DFT results

MACE-MPA-0 (machine-learned potential) gives Ga₇N₂P₅ (I-4m2) a compression modulus of 86 GPa. r2SCAN+D3(BJ) predicts that As substituting for Bi (next to 2 S and 4 Te) in Bi2Sb4STe8 (P1) (1 in 4) has a lattice parameter along the a axis of 4.283 Å, a unit cell dimension b of 10.62 Å, a lattice constant c of 11.24 Å, an average distance from the dopant site to its 6 nearest neighbors of 3.049 Å and a volumetric strain based on volume per atom of -0.481 %. HSE06 predicts that a (010) surface slab of Cu₂GeTe₃ (~13 Å thick) has a calculated band gap of 0.0 eV. mBEEF predicts that Sn_Pt⁰ (5-fold site) in Sn₄AgPt₃Ba₂ (P-4m2) (30-atom simulation cell, with respect to the elemental phases) (remark: doubtful: it includes the strain energy of another functional's geometry) has an energy of formation of 1.3 eV.